Computed values

1. EuSeO₄ (Cmcm, orthorhombic): HSE06 calculated minimum vertical gap between the valence and conduction bands 1.58 eV
2. BaSrCdAs2 (Cmc21): HSE06 calculated minimum vertical gap between the valence and conduction bands 1.25 eV, calculated E_gap with SO coupling 1.20 eV
3. NaTlSnF6 (P312): r²SCAN calculated minimum vertical gap between the valence and conduction bands 4.92 eV, calculated E_gap with SO coupling 4.68 eV
4. In₂VCl₂F₂ (C2/m, monoclinic): HSE06 calculated minimum vertical gap between the valence and conduction bands 2.02 eV
5. AcCoN₃ (C2/m, monoclinic): HSE06 calculated minimum vertical gap between the valence and conduction bands 1.81 eV, calculated E_gap with SO coupling 1.60 eV, calculated smallest direct gap including spin–orbit coupling (SOC) 1.80 eV
6. Li₄MnCr₃(PO₄)₄ (Pm, monoclinic): HSE06 calculated minimum vertical gap between the valence and conduction bands 3.49 eV
7. Pb2HoAl3O8 (Pn-3m): HSE06 (remark: 4f levels left out) calculated minimum vertical gap between the valence and conduction bands 4.39 eV
8. Sr₆N₂Te₃ (I4/mmm, tetragonal): HSE06 calculated minimum vertical gap between the valence and conduction bands 1.63 eV, calculated E_gap with SO coupling 1.59 eV, calculated smallest direct gap including spin–orbit coupling (SOC) 1.59 eV
9. RbS₂ (I-42d, tetragonal): HSE06 calculated minimum vertical gap between the valence and conduction bands 3.01 eV, calculated E_gap with SO coupling 3.00 eV
10. Cs₂AgH₃ (C2/c, monoclinic): HSE06 calculated minimum vertical gap between the valence and conduction bands 3.09 eV, calculated E_gap with SO coupling 2.84 eV
11. BaVF₅ (C2/c, monoclinic): HSE06 calculated minimum vertical gap between the valence and conduction bands 3.68 eV
12. KCaScCl6 (P-31c): HSE06 calculated minimum vertical gap between the valence and conduction bands 5.85 eV, calculated E_gap with SO coupling 5.81 eV